First-principles data

r2SCAN+rVV10, from the Fermi surface predicts that Hf3AlN (Cmcm) has a mean plasma frequency of 3.96 eV.

r2SCAN, from the Fermi surface gives Zr3GaC (Cmcm) a mean plasma frequency of 3.75 eV.

r2SCAN, from the Fermi surface predicts that KBaTa2O6 (Fm-3m) has a mean plasma frequency of 3.97 eV.

r2SCAN, from the Fermi surface gives ZrGeSi (Cmcm) a mean plasma frequency of 3.75 eV.